First-principles data

Nb3VO10 (Pm) by r2SCAN+D3(BJ)-ATM (remark: doubtful: the cell and its end members may not have kept one structure) -> mixing energy relative to V2O5 and Nb2O5 in the P21/m structure 29.47 meV per atom
niobium vanadium oxide NbV3O10 (Pm) by DFT-LDA (remark: doubtful: it includes the strain energy of another functional's geometry) -> mixing energy relative to V2O5 and Nb2O5 in the P21/m structure 13.48 meV per atom